{"compound": "the reaction Ru(C2H5)Cp(CO)2(g) + 5/2 N2H4(g) → Ru(s) + C2H4(g) + 5 HCN(g) + 2 CO(g) + 11/2 H2(g)", "method": "optB88-vdW//rev-vdW-DF2", "remark": "this method missed its lab check, putting depositions too far uphill", "E_elec(products) − E_elec(reactants) [eV]": 7.41, "free energy change of the reaction at 200 °C, 1 bar of each gas [eV]": -1.09, "free energy change of the reaction at 300 °C, 1 bar of each gas [eV]": -2.51, "free energy change of the reaction at 400 °C, 1 bar of each gas [eV]": -3.94}
{"compound": "reaction Mo((CH3)3CN)2Cl2(g) + 3 H2(g) → Mo(s) + 2 CH3CN(g) + 4 CH4(g) + 2 HCl(g)", "method": "rev-vdW-DF2", "remark": "this method missed its lab check, putting depositions too far uphill", "E_elec(products) − E_elec(reactants) [eV]": 1.48, "free energy change of the reaction at 200 °C, 1 bar of each gas [eV]": -1.65, "free energy change of the reaction at 300 °C, 1 bar of each gas [eV]": -2.28, "free energy change of the reaction at 400 °C, 1 bar of each gas [eV]": -2.90}
{"compound": "reaction RhCp(CO)2(g) + 5/2 N2H4(g) → Rh(s) + 5 HCN(g) + 2 CO(g) + 5 H2(g)", "method": "RPBE//rev-vdW-DF2", "remark": "this method missed its lab check, putting depositions too far uphill", "E_elec(products) − E_elec(reactants) [eV]": 5.82, "free energy change of the reaction at 200 °C, 1 bar of each gas [eV]": -1.40, "free energy change of the reaction at 300 °C, 1 bar of each gas [eV]": -2.59, "free energy change of the reaction at 400 °C, 1 bar of each gas [eV]": -3.79}